{"compound": "hydrogen interstitial (H_i) in a-In-Ga-Zn-O with In:Ga:Zn = 2:1:2", "system": "sample #5 (161 atoms), Fermi level at the CBM, relative to ½H2", "method": "HSE06 (relaxed in HSE06)", "remark": "a learned potential made the glass; not checked against measurements; includes a lasting rearrangement of the glass", "ΔE_f of OH adjacent to two trapped electrons at its lowest-energy site (q = -1) [eV]": 0.23}
{"compound": "interstitial hydrogen in amorphous indium zinc oxide (In:Zn = 1:5)", "system": "sample #6 (150 atoms), Fermi level at the CBM, relative to ½H2", "method": "r²SCAN", "remark": "a learned potential made the glass; not checked against measurements", "E_f at the most stable site (q = +1) [eV]": -1.22, "formation energy E_f at the most favorable site for charge -1, with the -1 state restricted to the hydride [eV]": 0.70}